At the r²SCAN with spin–orbit coupling level, trigonal GdY2N3 in P-3m1 shows an orbital moment per Gd atom (M ∥ c) of 0.011 μB and an orbital moment μL of Gd for spins parallel to the a axis of 0.012 μB.

According to r2SCAN, trigonal BaSnTeO6 in P312 has a 1D u_rms(Ba) at 0 K of 0.039 Å, a 1D u_rms(Sn) at 0 K of 0.032 Å, a 1D u_rms(Te) at 0 K of 0.030 Å and a 1D u_rms(O) at 0 K of 0.057 Å.